Task: estimate the r2SCAN+rVV10 with HSE06 band edges result for substitutional zirconium on the yttrium site (ZrY) in Sr₂YAlTe₅ [Cmc2₁] (remark: further charges may be stable).
Answer: E_ZPL (hole capture, initial charge 0) 1.17 eV, reorganization energy for hole capture by the q = 0 defect 0.22 eV, average phonon energy for hole capture in charge state 0 18 meV, lower limit of the Huang-Rhys parameter for hole capture at q = 0 12.5, classical barrier ΔE_b for non-radiative hole capture in the 0 charge state 1.00 eV and PL peak position for radiative hole capture by the 0 charge state 0.94 eV

Task: estimate the r2SCAN with HSE06 band edges result for substitutional nitrogen on the oxygen site (N(O)) in V₂O₅ [Cc] (site 4a at 0.33 0.5 0.32) (remark: further charges may be stable).
Answer: E(3+/2+) - E_VBM 1.01 eV, E_CBM - E(3+/2+) 1.96 eV, E(2+/+) - E_VBM 1.79 eV, E_CBM - E(2+/+) 1.19 eV, E(+/-) - E_VBM 1.93 eV and E_CBM - E(+/-) 1.04 eV

Q: What does PBE0 give for interstitial F in α-quartz SiO2 [P3221] (remark: F_i can rearrange into a lower defect)?
A: The E(0/-) - E_VBM is 2.44 eV.

Q: What does r2SCAN with HSE06 band edges give for substitutional erbium on the strontium site (ErSr) in Sr(NO₃)₂ [Pa-3] (remark: further charges may be stable)?
A: The E_ZPL (hole capture, initial charge 0) is 4.13 eV, the reorganization energy for hole capture by the q = 0 defect is 2.17 eV, the average phonon energy for hole capture in charge state 0 is 81 meV, the classical barrier ΔE_b for non-radiative hole capture in the 0 charge state is 0.44 eV, the PL peak position for radiative hole capture by the 0 charge state is 1.96 eV and the FWHM at 300 K of the luminescence from hole capture by a centre of charge 0 is 1.03 eV.